We ran AM05 on AuPd2V (P4/mmm) (-0.75% [100] uniaxial strain) and found that its density of states within about 0.2 eV of the Fermi level is 0.864 states/eV per atom and its mean Fermi velocity is 4.207 10⁵ m/s.

When La3AlC (Pm-3m) is calculated with DFT (PBEsol), the density of states within about 0.2 eV of the Fermi level is 0.809 states/eV per atom.

When Mo2Ru (Cmme) (at the lattice parameters of Mo2Ag) is calculated with DFT (PBEsol), the density of states within about 0.2 eV of the Fermi level is 1.215 states/eV per atom, the Drude plasma energy (mean over directions) is 5.939 eV and the resistivity times mean free path, ρλ (mean over directions) is 6.822 10⁻¹⁶ Ω m².

We ran hybrid DFT (HSE06) on F6Na3Zn (R3) (remark: doubtful: the average over energy may be far from the value at the Fermi level itself, and can even change the other way) and found that its density of states within about 0.2 eV of the Fermi level is 0.920 states/eV per atom.

We ran optB88-vdW on CoFeMnSn (Pmmm) and found that its density of states within about 0.2 eV of the Fermi level is 1.025 states/eV per atom, its mean Fermi velocity is 1.785 10⁵ m/s, its spin polarisation near the Fermi level is -45.99 % and its largest spin moment on one atom is 2.838 μB.

We ran DFT (r2SCAN) on BaCuSn (P-6m2) and found that its density of states within about 0.2 eV of the Fermi level is 0.740 states/eV per atom, its mean Fermi velocity is 4.079 10⁵ m/s, its Drude plasma energy (mean over directions) is 4.139 eV, its Drude plasma energy (in the basal plane) is 4.975 eV, its Drude plasma energy (along c) is 1.380 eV and its resistivity times mean free path, ρλ (mean over directions) is 18.71 10⁻¹⁶ Ω m².

We ran WC on Al3PtSi2Y3 (P-62m) and found that its density of states within about 0.2 eV of the Fermi level is 0.397 states/eV per atom.

We ran DFT (r2SCAN) on B4TiY (P6/mmm) (at the lattice parameters of YZrB4) and found that its density of states within about 0.2 eV of the Fermi level is 0.268 states/eV per atom, its Drude plasma energy (mean over directions) is 5.056 eV, its Drude plasma energy (in the basal plane) is 5.267 eV, its Drude plasma energy (along c) is 4.607 eV, its resistivity times mean free path, ρλ (mean over directions) is 12.51 10⁻¹⁶ Ω m² and its resistivity times mean free path, ρλ (in the basal plane) is 11.55 10⁻¹⁶ Ω m².

We ran SOGGA on KAu2 (Imma) and found that its density of states within about 0.2 eV of the Fermi level is 0.237 states/eV per atom.

We ran rVV10 on LiS8 (P-1) (external pressure of 6 GPa) and found that its density of states within about 0.2 eV of the Fermi level is 0.238 states/eV per atom.

When FeNb2V3 (R-3m) (ε_biax = +3% in the (0001) plane) is calculated with DFT (LDA), the density of states within about 0.2 eV of the Fermi level is 0.959 states/eV per atom.

When GeIrPd (P4/nmm) is calculated with HSE12s+SOC, the density of states within about 0.2 eV of the Fermi level is 0.480 states/eV per atom.

When Au2Pt (P-3m1) is calculated with DFT (r2SCAN), the density of states within about 0.2 eV of the Fermi level is 0.391 states/eV per atom, the mean Fermi velocity is 8.533 10⁵ m/s, the Drude plasma energy (mean over directions) is 7.037 eV, the Drude plasma energy (in the basal plane) is 7.173 eV, the Drude plasma energy (along c) is 6.756 eV and the resistivity times mean free path, ρλ (mean over directions) is 9.098 10⁻¹⁶ Ω m².

When white tin (Sn) (uniaxial strain ∥ [001]: +1%, transverse dimensions constant) is calculated with LDA+SOC, the density of states within about 0.2 eV of the Fermi level is 0.464 states/eV per atom, the mean Fermi velocity is 12.50 10⁵ m/s, the energy relative to the unstrained cell is 0.720 meV/atom and the uniaxial stress, positive in tension is 0.956 GPa.

We ran AM05 on NSeTiZr (R3m) (at the lattice parameters of ZrTiCSe) and found that its density of states within about 0.2 eV of the Fermi level is 0.585 states/eV per atom and its mean Fermi velocity is 3.943 10⁵ m/s.

We ran DFT (r2SCAN) on SiY3Zn2 (P4/mmm) and found that its density of states within about 0.2 eV of the Fermi level is 0.545 states/eV per atom.